Simulation summary

monoclinic potassium silver gold selenide (K2AgAuSe2) [C2/m, monoclinic] was studied in r2SCAN+D3(BJ), where its enthalpy of formation equals -0.81 eV/atom. Within PET-OMat-S (machine-learned potential), rhombohedral iron cadmium silicide (Fe6CdSi) [R-3m, rhombohedral] is found to have an enthalpy of formation of 0.04 eV/atom. Within r2SCAN meta-GGA, Sr4Bi2O [I4/mmm] is found to have an enthalpy of formation of -1.73 eV/atom. monoclinic lutetium vanadium oxide (LuV2O6) [C2/m, monoclinic] was studied in r2SCAN meta-GGA, where its enthalpy of formation equals -2.99 eV/atom. Within SevenNet-0 (machine-learned potential), trigonal Bi2SbTe3 [P-3m1, trigonal] (remark: doubtful: it includes the strain energy of another functional's geometry) is found to have an enthalpy of formation of -0.22 eV/atom. Within DFT (PBEsol), Ta2NbC3 [Cmcm] is found to have an enthalpy of formation of -0.67 eV/atom. cubic Zr6SnPb intermetallic [Pm-3, cubic] was studied in MACE-MPA-0 (machine-learned potential), where its enthalpy of formation equals -0.29 eV/atom. rhombohedral ClF6Na [R-3, rhombohedral] was studied in r2SCAN+D3(BJ) (remark: doubtful: it includes the strain energy of another functional's geometry), where its enthalpy of formation equals -1.17 eV/atom. Within SevenNet-0 (machine-learned potential), monoclinic lithium bismuth oxide (LiBi3O8) [C2/m, monoclinic] is found to have an enthalpy of formation of -0.78 eV/atom. rhombohedral titanium niobium germanide (Ti2Nb2Ge3) [R-3m, rhombohedral] was studied in r2SCAN meta-GGA, where its enthalpy of formation equals -0.29 eV/atom. Within DFT (PBEsol), hexagonal cobalt germanide (Co2Ge) [P-62m, hexagonal] is found to have an enthalpy of formation of -0.13 eV/atom. NiLi6 [R-3m] was studied in PET-OMat-S (machine-learned potential), where its enthalpy of formation equals 0.05 eV/atom. orthorhombic Co6Cu2FeNi intermetallic [Amm2, orthorhombic] was studied in GAM (remark: doubtful: it includes the strain energy of another functional's geometry), where its enthalpy of formation equals 0.08 eV/atom. tetragonal potassium tin lead bromide (K4SnPb3Br12) [I4/m, tetragonal] was studied in r2SCAN meta-GGA, where its enthalpy of formation equals -1.49 eV/atom. monoclinic potassium actinium bismuth sulfide (K2AcBiS4) [P2/m, monoclinic] was studied in r2SCAN meta-GGA, where its enthalpy of formation equals -1.56 eV/atom. Within DFT (PBEsol), tetragonal silver thallium niobium oxide (Ag2TlNbO4) [I-42m, tetragonal] is found to have an enthalpy of formation of -1.32 eV/atom. CdZnSSe [R3m] was studied in DFT (PBEsol), where its enthalpy of formation equals -0.63 eV/atom. Within SevenNet-l3i5 (machine-learned potential), tetragonal europium cobalt antimonide (EuCo2Sb2) [I4/mmm, tetragonal] is found to have an enthalpy of formation of -0.43 eV/atom. trigonal As2O6Ra [P-31m, trigonal] was studied in MS-PBEl, where its enthalpy of formation equals -1.70 eV/atom. trigonal hafnium tantalum tin sulfide (HfTaSnS6) [P3m1, trigonal] was studied in SCAN (remark: doubtful: it includes the strain energy of another functional's geometry), where its enthalpy of formation equals -1.09 eV/atom. tetragonal Ti3Mo5 intermetallic [P4/mmm, tetragonal] was studied in DFT (PBEsol), where its enthalpy of formation equals -0.13 eV/atom. hexagonal AsC2Hf4In [P-6m2, hexagonal] was studied in WC (remark: doubtful: it includes the strain energy of another functional's geometry), where its enthalpy of formation equals -0.89 eV/atom. Within SG4, monoclinic tin selenide (SnSe2) [P21/c, monoclinic] (remark: doubtful: it includes the strain energy of another functional's geometry) is found to have an enthalpy of formation of -0.27 eV/atom. Experimentally, SnSe2 (P-3m1) has a formation enthalpy of -124.7 kJ/mol (298 K). Within r2SCAN+rVV10, monoclinic ordered PtS1.25Te0.75 [Pm, monoclinic] (remark: doubtful: it includes the strain energy of another functional's geometry) is found to have an enthalpy of formation of -0.44 eV/atom. Within SevenNet-0 (machine-learned potential), triclinic cadmium mercury zinc sulfide (CdHg2ZnS4) [P1, triclinic] is found to have an enthalpy of formation of -0.41 eV/atom. rhombohedral indium thallium aluminum phosphide (In2Tl2Al3P7) [R3m, rhombohedral] was studied in DFT (PBEsol), where its enthalpy of formation equals -0.20 eV/atom. cubic ScIrCoSn intermetallic [F-43m, cubic] was studied in DFT (PBEsol), where its enthalpy of formation equals -0.57 eV/atom. orthorhombic hafnium platinum oxide (HfPtO4) [Cmmm, orthorhombic] (started as Cmmm) was studied in MS-PBEl (remark: doubtful: it includes the strain energy of another functional's geometry), where its enthalpy of formation equals -1.90 eV/atom. W3Ir2Ni [P4/mmm] was studied in r2SCAN+rVV10, where its enthalpy of formation equals -0.13 eV/atom. tetragonal CoPd2Zn intermetallic [P4mm, tetragonal] was studied in r2SCAN meta-GGA, where its enthalpy of formation equals -0.14 eV/atom. rhombohedral lanthanum nickel mercury oxide (La2NiHgO6) [R-3, rhombohedral] was studied in DFT (PBEsol), where its enthalpy of formation equals -2.06 eV/atom. WRe4Al [F-43m] was studied in vdW-DF-cx, where its enthalpy of formation equals 0.33 eV/atom.